Y3S4 (space group C2/m) by r²SCAN -> calculated VBM–CBM gap 0.00 eV
BaGeS3 (space group P21/c) by r2SCAN+rVV10 -> calculated VBM–CBM gap 2.27 eV